Simulation summary

Crystal	Space group	Case	Functional	Remark	Result
Cu<sub>2</sub>Al<sub>3</sub>	P-3m1, #164	freestanding nanowire (growth direction [0001], diameter 0.61 nm), Al<sub>6</sub>Cu<sub>4</sub> per period, 10 atoms in total	RPBE on rescaled r2SCAN geometries	partly reconstructed from the ideal cut	smeared DOS at E<sub>F</sub> (Fermi level inside the gap) 0.0397 states/(eV atom)
gaseous Cu(N2)	-	name: (dinitrogen)copper	binary-encounter-Bethe (BEB) theory on G0W0 levels//ωB97X-D3(BJ)	not checked against measurements	k<sub>ion</sub> (Maxwellian electrons, k<sub>BT</sub> = 2 eV) 6.9e-16 m³/s; k<sub>ion</sub> (Maxwellian electrons, k<sub>BT</sub> = 3 eV) 3.5e-15 m³/s; k<sub>ion</sub> (Maxwellian electrons, k<sub>BT</sub> = 5 eV) 1.5e-14 m³/s; k<sub>ion</sub> (Maxwellian electrons, k<sub>BT</sub> = 10 eV) 6.1e-14 m³/s
bare Ir(111) surface	-	C atom (bonded to H, 2 C and Ru; C-C 1.42 to 1.44 Å, C-Ru 2.24 Å; one of 5 alike) of intact adsorbed RuCp2, surface coverage 0.98 nm⁻²	r2SCAN ΔSCF on r2SCAN+rVV10 geometries	not checked against measurements; partly dissociated, with a bond stretched by over 18%; at best metastable, as a reacted form is lower; a charge-transfer final state, so the main line may lie higher	vacuum-referenced C 1s binding-energy shift (work function of the adsorbate-free surface added) vs. C bonded to H, 2 C and Ru in gas-phase bis(cyclopentadienyl)ruthenium 0.04 eV; final-state (screening) part of the C 1s shift (relative to C bonded to H, 2 C and Ru in gaseous RuCp2, after adding the adsorbate-free surface's work function) -2.15 eV
Ga vacancy near the interface of SiO<sub>2</sub> on the polar faces of Al<sub>0.25</sub>Ga<sub>0.75</sub>N	-	5.8 Å from interface 1 toward the Al<sub>0.25</sub>Ga<sub>0.75</sub>N bulk, metal-polar (0001) Al<sub>0.25</sub>Ga<sub>0.75</sub>N/SiO<sub>2</sub> boundary, bonds to 4 N	HISS	one site in one model; a broken-symmetry spin state; the same calculation in HSE06 missed its lab check	effective correlation energy U_eff at charge state 0 0.57 eV